Simulation summary

| crystal | space group | method | enthalpy of formation [eV per atom] |
|---|---|---|---|
| Ge2InLa2Pt2Sn | Amm2 | DFT-r2SCAN | -0.99 |
| Na2Se2Sn | Pnma | DFT-r2SCAN | -0.95 |